Computed values

formula  space group  method  nearest neighbours (V–Ru) [Å]  nearest neighbours (Ta–Ru) [Å]
TaV3Ru4  R-3m  r²SCAN  2.54  2.60